Computed values

According to evGW@r2SCAN, Ga₂BN₃ [Imm2] (at 5 GPa) has a theoretical smallest direct gap of 4.768 eV.
According to GFN1-xTB (tight binding), Rh7Zn [Fm-3m] has a shear modulus (Hill average) of 80.59 GPa, a Young's modulus (Hill average) of 208.6 GPa, an elastic constant C11 of 245.1 GPa, an elastic constant C12 of 131.0 GPa, an elastic constant C44 of 101.5 GPa and a Poisson's ratio (Hill average) of 0.294.